* Mn6C2N [P-31m]: DFT-r2SCAN Mn 3d PDOS at E_F (states/eV/Mn atom) 0.66, C 2p PDOS at E_F (states/eV/C atom) 0.10, N 2p PDOS at E_F (states/eV/N atom) 0.15
* NbV3Pd12 [P4/mmm]: DFT-r2SCAN mean Bader effective charge Q_B of Nb 1.53 e, mean Bader effective charge Q_B of V 1.24 e, mean Bader effective charge Q_B of Pd -0.44 e
* TiIrPt2 [P4/mmm]: DFT-r2SCAN d_NN(Pt–Pt) 2.73 Å, minimum Ti–Ir interatomic distance 2.73 Å
* ScPdPtZn [F-43m]: DFT-r2SCAN density of states at the Fermi energy including spin-orbit interaction 0.49 per eV per atom
* Ti3Cu2Au [P4mm]: DFT-r2SCAN Ti 3d PDOS at E_F (states/eV/Ti atom) 0.96, Cu 3d PDOS at E_F (states/eV/Cu atom) 0.11, Au 5d PDOS at E_F (states/eV/Au atom) 0.071
* Ag2MgSiS4 [I-4]: DFT-r2SCAN calculated min. direct gap 2.50 eV
* Ti2RhAl [F-43m]: DFT-r2SCAN L* (CIELAB colour) 82, CIELAB a* -1, CIELAB yellow-blue coordinate b* 8, CIELAB chroma C* 8
* Ni2GaGe [P21]: DFT-r2SCAN Drude plasma frequency 3.99 eV, rms Fermi velocity ⟨v_F²⟩^(1/2) 4.20 ×10⁵ m/s, electrical resistivity times electron MFP 14.6 ×10⁻¹⁶ Ω m², minimum plasma frequency 3.78 eV, ħω_p (max) 4.13 eV, figure of merit ρλ along the optimal transport axis 13.6 ×10⁻¹⁶ Ω m²
* La2CoPd3Ge4 [P4mm]: DFT-r2SCAN L* (CIELAB colour) 72, CIELAB a* 3, CIELAB yellow-blue coordinate b* 2, CIELAB chroma C* 3
* La4GeTeSe2 [P2/m]: r2SCAN+rVV10 mean atomic volume 30 Å³ per atom
* NaHg2F8 [C2/m]: r2SCAN+rVV10 sodium electric field gradient (V_zz) 1.09 ×10²¹ V/m², Na quadrupolar asymmetry parameter η_Q 0.25, Na quadrupolar coupling constant C_Q (absolute value) 2.74 MHz, highest-frequency Na NQR line 1.38 MHz
* CsPm(SO4)2 [P-3]: DFT-r2SCAN enthalpy of formation -2.2 eV/atom